Computed values

When Tb3Al (Pm-3m) is calculated with linear response in r2SCAN, the r2SCAN electron-phonon coupling strength is 0.82.
We ran linear response in r2SCAN on Ba1 Pd2 Ra7 Te2 (P-3m1) and found that its r2SCAN electron-phonon coupling strength is 0.11.
When vasilite (Pd16S7) is calculated with linear response in r2SCAN, the r2SCAN electron-phonon coupling strength is 0.56.
When Ga2 La1 Ni1 (C2/m) is calculated with linear response in r2SCAN, the r2SCAN electron-phonon coupling strength is 0.85.
We ran linear response in r2SCAN on Au1 Ba2 Pt2 (Immm) and found that its r2SCAN electron-phonon coupling strength is 0.38.
When Ir1 Pt2 Ra6 (C2/m) is calculated with linear response in r2SCAN, the r2SCAN electron-phonon coupling strength is 0.17.
We ran linear response in r2SCAN on K2 Na2 O12 Ta3 W1 (R3m) and found that its r2SCAN electron-phonon coupling strength is 0.29.
When H2 Ni3 Se1 (I4/mmm) is calculated with linear response in r2SCAN, the r2SCAN electron-phonon coupling strength is 0.41.
When BiTh3Te2 (P-3m1) is calculated with linear response in r2SCAN, the r2SCAN electron-phonon coupling strength is 0.22.
When C3 Nb1 W2 (P-6m2) is calculated with linear response in r2SCAN, the r2SCAN electron-phonon coupling strength is 0.53.
We ran linear response in r2SCAN on Ac3 Os1 (C2/m) and found that its r2SCAN electron-phonon coupling strength is 0.54.
When Ho4Sb3 (I4/mmm) is calculated with linear response in r2SCAN, the r2SCAN electron-phonon coupling strength is 0.41.